DFT results

Calculations on Zr₄N₅ (I4/m, tetragonal) with r²SCAN yield a B0 of 211 GPa.

Calculations on ZrCoP (Pnma) with r²SCAN yield a B0 of 206 GPa.

Calculations on NiZr₂N₂ (I4/mmm, tetragonal) with r²SCAN yield a B0 of 240 GPa.

Calculations on olivine-type MgAl₂S₄ with r²SCAN yield a B0 of 71 GPa.

With r²SCAN+rVV10, we obtain for SnV₂O₆ (P4₂/mnm, tetragonal) a B0 of 247 GPa.

Calculations on Sc₂O₂S (P6₃/mmc, hexagonal) with r²SCAN yield a B0 of 151 GPa.

With r²SCAN, we obtain for LiCa₂NiN₂ (Pmmm, orthorhombic) a B0 of 87 GPa.

Calculations on Ag₅GeO₄ (P2₁/c, monoclinic) with r²SCAN yield a B0 of 92 GPa.

Calculations on Zn₂GaPN₄ (Pmn2₁, orthorhombic) with r²SCAN+rVV10 yield a B0 of 202 GPa.

With r²SCAN+rVV10, we obtain for LaAgCdAs2 (P3m1) a B0 of 73 GPa.

Calculations on W5Mo7 (P2/m) with r²SCAN yield a B0 of 292 GPa.

With r²SCAN+rVV10, we obtain for MgCdSe2 (Pna21) a B0 of 52 GPa.

With PBEsol, we obtain for cubic ScB₁₂ a B0 of 224 GPa.

Calculations on Na2ZrTe3 (C2/m) with r²SCAN yield a B0 of 29 GPa.

With r²SCAN+rVV10, we obtain for ordered ZnSe₀.₈₇₅S₀.₁₂₅ (F4̄3m, cubic) a B0 of 69 GPa.

Calculations on D024 TiNi₃ with r²SCAN yield a B0 of 214 GPa.

Calculations on NiPt₄Zn₃ (I4/mmm, tetragonal) with r²SCAN yield a B0 of 205 GPa.

Calculations on Na3MoO4 (P-1) with r²SCAN+U yield a B0 of 66 GPa.

With PBEsol, we obtain for Ga₂Al₄O₉ (P3̄c1, trigonal) a B0 of 235 GPa.

Calculations on ordered Mg₀.₂₅Zn₀.₇₅O (Pmn2₁, orthorhombic) with r²SCAN yield a B0 of 143 GPa.

With r²SCAN+U, we obtain for ilmenite-type LiTaO₃ a B0 of 93 GPa. In the lab, LiTaO3 (trigonal, R3c) shows a bulk modulus of 126.36 GPa (298 K, adiabatic, Hill average of single-crystal elastic constants).

Calculations on InSnBr₃ (R3c, rhombohedral) with r²SCAN+rVV10 yield a B0 of 11 GPa.

Calculations on Cu₂CdGeTe₃S (Cm, monoclinic) with r²SCAN+rVV10 yield a B0 of 59 GPa.

With r²SCAN+U, we obtain for Ba₃V₄O₁₃ (C2/c, monoclinic) a B0 of 45 GPa.